Calculations on the O atom (of those within 4 Å) whose 1s level changes most at an O vacancy holding one H (charge -1; with two electrons trapped on metals) in a-InZnO (In:Zn = 5:1) with HSE06 ΔSCF on r2SCAN geometries (remark: not checked against measurements; a learned potential made the glass; most sites may ionize in a larger cell; some sites aren't minima in HSE06; most sites are probably less stable than at charge +1) yield a scatter (1σ) of the core-level O 1s binding-energy shift (over 13 sites) of 0.33 eV. Calculations on a near-interface interstitial H atom in the pseudomorphic In0.5Ga0.5As-on-InP(001) stack (distance 1.1 Å into InP from interface 1, bonding: 1 P at q = +1, 2 In at q = -1) with HSE06 hybrid DFT (remark: one site in one model; this method missed its lab check) yield an isotropic In-115 hyperfine coupling of the atom with the most spin (charge state 0) of 3750.5 MHz.